First-principles data

When a surface O atom (bonded to Hf, and to W of the adsorbate; 0.1 Å above the adsorbate-free surface's top heavy atom) beside reacted WCl6 (split into Cl5W (on Hf and O) and Cl (on Hf)) on non-crystalline HfO<sub>2</sub> carrying 6.7 OH per nm² of surface (coverage 0.84 per nm²) is calculated with r2SCAN on r2SCAN+rVV10 geometries (remark: one small patch, and a learned potential made the glass; other products may be lower; less sure, as electrons probably drifted into a level that the hole pulls down), the final-state Bader charge of O, including the core-hole charge is -0.64 e.
We ran r²SCAN on the (Nb<sub>Zr</sub> + F<sub>i</sub>) complex in monoclinic O<sub>2</sub>Zr (space group P2<sub>1</sub>/c) (charge 0, atom: O with 1 Nb at 1.92 Å and 2 Zr at 2.16 to 2.24 Å, 1.9 Å from the defect) and found that its O Bader charge q (ground state) is -1.23 e and its Bader charge difference Δq of O (defective minus pristine crystal) is 0.07 e.